Simulation summary

intermetallic Ca5Pt4Au (space group P4/mmm, No. 123), (100)-oriented surface, top layer 5 Ca, then Pt4Au and, on the other side, top layer Pt4Au, then 5 Ca
functional: r2SCAN meta-GGA
mean surface energy: 1.55 J/m²
mean tensile surface stress averaged over directions: -0.4 N/m

C15 LaPt2 (space group Fd-3m, No. 227), (110)-oriented surface, top layer Pt, then LaPt and, on the other side, top layer LaPt, then Pt
functional: r2SCAN meta-GGA
mean surface energy: 1.43 J/m²
mean tensile surface stress averaged over directions: 0.7 N/m

barium bismuth oxide Ba3Bi4O12 (space group Im-3m, No. 229), (100)-oriented surface, top layer 4 O, then 4 Bi and, on the other side, top layer Ba3O4, then 4 O
functional: r2SCAN meta-GGA
mean surface energy: 0.73 J/m²
mean tensile surface stress averaged over directions: 0.7 N/m

Ni2AlO4 (space group Fd-3m), (110) surface, ending in NiO2 over NiAlO2 and, on the other side, ending in NiAlO2 over NiO2
functional: r2SCAN meta-GGA
mean surface energy: 1.83 J/m²
mean tensile surface stress averaged over directions: 0.3 N/m

Y3RhSi3 (space group C2/m), (001) surface, ending in Y over Rh and, on the other side, ending in Si over Y
functional: r2SCAN meta-GGA
mean surface energy: 1.28 J/m²
mean tensile surface stress averaged over directions: 1.7 N/m

π-phase Mg3FeAl9Si5, (0001)-oriented surface, top layer 2 Si, then 3 Al and, on the other side, top layer Mg3Si, then 2 Si
functional: r2SCAN meta-GGA
mean surface energy: 0.95 J/m²
mean tensile surface stress averaged over directions: 0.6 N/m

AgCuHgSnS4 (space group I-4), (103) surface, ending in S over Sn and, on the other side, ending in Ag over S
functional: r2SCAN meta-GGA
mean surface energy: 0.43 J/m²
mean tensile surface stress averaged over directions: 0.2 N/m

intermetallic FePt2 (space group Cmcm, No. 63), (010)-oriented surface, top layer Pt, then Pt and, on the other side, top layer Fe, then Pt
functional: r2SCAN meta-GGA
mean surface energy: 2.12 J/m²
mean tensile surface stress averaged over directions: 2.7 N/m

intermetallic Ca5Ag4Zn (space group P4/mmm, No. 123), (001)-oriented surface, top layer Ca, then Zn and, on the other side, top layer Ag, then Ca, Ag, Ca, Ag, Ca and Ag
functional: r2SCAN meta-GGA
mean surface energy: 0.77 J/m²
mean tensile surface stress averaged over directions: 0.2 N/m

erbium gold antimonide Er5Au2Sb (space group I4/mcm, No. 140), (101)-oriented surface, top layer Er, then Er and Er and, on the other side, top layer Au, then Er
functional: r2SCAN meta-GGA
mean surface energy: 1.30 J/m²
mean tensile surface stress averaged over directions: 0.6 N/m

intermetallic HoCo3Cu2 (space group P6/mmm, No. 191), (10-11)-oriented surface, top layer Cu, then Co and, on the other side, top layer HoCo2, then Cu
functional: r2SCAN meta-GGA
mean surface energy: 1.97 J/m²
mean tensile surface stress averaged over directions: 1.4 N/m

intermetallic Ru2FeAl (space group Fm-3m, No. 225), (111)-oriented surface, top layer Al, then Ru and, on the other side, top layer Ru, then Fe
functional: r2SCAN meta-GGA
mean surface energy: 3.11 J/m²
mean tensile surface stress averaged over directions: 1.7 N/m

intermetallic ScTi2Sn (space group Cmcm, No. 63), (110)-oriented surface, top layer Ti, then Ti and Sc and, on the other side, top layer Sc, then Sn
functional: r2SCAN meta-GGA
mean surface energy: 1.90 J/m²
mean tensile surface stress averaged over directions: 0.5 N/m

Ni3Te2Se4 (space group C2/m, No. 12), (001)-oriented surface, top layer Se, then Te and, on the other side, top layer Ni, then Se
functional: r2SCAN meta-GGA
mean surface energy: 0.31 J/m²
mean tensile surface stress averaged over directions: 1.3 N/m

CuPt-ordered Ga2AsP, (01-18)-oriented surface, top layer Ga2AsP, then Ga2AsP
functional: r2SCAN meta-GGA
mean surface energy: 0.80 J/m²
empty surface states below conduction bottom: 0.31 eV
mean tensile surface stress averaged over directions: 0.6 N/m

intermetallic Fe4Pt (space group I4/m, No. 87), (110)-oriented surface, top layer Fe, then Fe and Fe and, on the other side, top layer Pt, then Fe
functional: r2SCAN meta-GGA
mean surface energy: 2.41 J/m²
mean tensile surface stress averaged over directions: 2.5 N/m

lanthanum antimonide La5Sb3 (space group P63/mcm, No. 193), (10-10)-oriented surface, top layer LaSb, then La and, on the other side, top layer La, then La and Sb
functional: r2SCAN+rVV10
mean surface energy: 0.98 J/m²
mean tensile surface stress averaged over directions: 0.5 N/m

barium gadolinium oxide Ba2Gd2O5 (space group P4mm, No. 99), (100)-oriented surface, top layer Ba2O2, then Gd2O3 and, on the other side, top layer Gd2O3, then Ba2O2
functional: r2SCAN meta-GGA
mean surface energy: 0.70 J/m²
mean tensile surface stress averaged over directions: 0.4 N/m

palladium selenide Pd3Se (space group Cmcm, No. 63), (001)-oriented surface, top layer Pd2Se, then Pd and, on the other side, top layer Pd, then Pd2Se
functional: r2SCAN meta-GGA
mean surface energy: 0.88 J/m²
mean tensile surface stress averaged over directions: 1.0 N/m

CsCl-type ScRh, (111)-oriented surface, top layer Sc, then Rh and, on the other side, top layer Rh, then Sc
functional: r2SCAN meta-GGA
mean surface energy: 2.06 J/m²
mean tensile surface stress averaged over directions: 2.0 N/m

Sc3AgN (space group I4/mcm), (001) surface, ending in Sc2N over ScAg and, on the other side, ending in ScAg over Sc2N
functional: r2SCAN meta-GGA
mean surface energy: 1.42 J/m²
mean tensile surface stress averaged over directions: 0.9 N/m

Sr2Au3InGe4 (space group P-4m2), (001) surface, ending in Sr over Au and, on the other side, ending in Ge over AuIn
functional: r2SCAN meta-GGA
mean surface energy: 1.10 J/m²
mean tensile surface stress averaged over directions: 0.2 N/m

intermetallic BaSr15 (space group P4/mmm, No. 123), (001)-oriented surface, top layer BaSr, then 2 Sr and, on the other side, top layer 2 Sr, then 2 Sr, 2 Sr, 2 Sr, 2 Sr, 2 Sr and 2 Sr
functional: r2SCAN meta-GGA
mean surface energy: 0.35 J/m²
mean tensile surface stress averaged over directions: 0.2 N/m

barium strontium iridium oxide Ba3SrIr2O9 (space group C2/c, No. 15), (010)-oriented surface, top layer Ba (out of BaO), then O (out of BaO) and 4 O and, on the other side, top layer Ba (out of BaO), then 2 Sr, O (out of BaO) and 4 O
functional: r2SCAN meta-GGA
mean surface energy: 0.97 J/m²
mean tensile surface stress averaged over directions: 1.3 N/m

bismuth sulfide Bi3S4 (space group C2/m, No. 12), (001)-oriented surface, top layer Bi, then S and, on the other side, top layer S, then Bi
functional: r2SCAN+rVV10
mean surface energy: 0.32 J/m²
mean tensile surface stress averaged over directions: 0.1 N/m

HgZnTe2 (space group I-42d), (001) surface, ending in Zn (out of HgZn) over 2 Te and, on the other side, ending in Hg (out of HgZn) over 2 Te
functional: r2SCAN+rVV10
mean surface energy: 0.39 J/m²
mean tensile surface stress averaged over directions: 0.2 N/m

niobium iron boride Nb2FeB2 (space group P4/mbm, No. 127), (110)-oriented surface, top layer a half-occupied layer of B, then Nb and, on the other side, top layer a half-occupied layer of B, then Nb2B2
functional: r2SCAN meta-GGA
mean surface energy: 3.51 J/m²
mean tensile surface stress averaged over directions: 3.2 N/m

V4O3F9 (space group P1), (010) surface, ending in 3 F (out of OF5) over 2 V and, on the other side, ending in OF2 (out of OF5) over V
functional: r2SCAN+U
mean surface energy: 0.82 J/m²
mean tensile surface stress averaged over directions: -0.2 N/m

intermetallic BaPtAuAl5 (space group Imm2, No. 44), (001)-oriented surface, top layer BaAl, then 2 Al and Pt and, on the other side, top layer 2 Al, then Au
functional: r2SCAN meta-GGA
mean surface energy: 1.06 J/m²
mean tensile surface stress averaged over directions: 0.1 N/m

uranium iron boride UFe3B2 (space group P6/mmm, No. 191), (10-10)-oriented surface, top layer UFe, then B and, on the other side, top layer B, then 2 Fe
functional: r2SCAN meta-GGA
mean surface energy: 2.43 J/m²
mean tensile surface stress averaged over directions: 2.0 N/m

lanthanum yttrium vanadium oxide LaYV2O8 (space group I-4m2, No. 119), (110)-oriented surface, top layer 2 O, then YV and, on the other side, top layer 2 O, then LaV
functional: r2SCAN meta-GGA
mean surface energy: 0.81 J/m²
filled surface states above valence top: 0.45 eV
mean tensile surface stress averaged over directions: 1.5 N/m

intermetallic Ho2Ni2Pb (space group Cmmm, No. 65), (001)-oriented surface, top layer 2 Ho, then Ni2Pb and, on the other side, top layer Ni2Pb, then 2 Ho
functional: r2SCAN meta-GGA
mean surface energy: 1.46 J/m²
mean tensile surface stress averaged over directions: 1.0 N/m